Calculated properties

compound, space group, system, theory, remark, HSE06 hole injection barrier from rutile TiO2 [eV], HSE06 minimum band offset relative to rutile TiO2 [eV]
Rb2KRh2I9 (10-10) surface, P-3m1, against: TiO2, "band alignment (HSE06, as a correction to r2SCAN+rVV10)", about 0.5 eV more on a face of like energy; the crystal distorts in a learned potential, -2.60, -2.60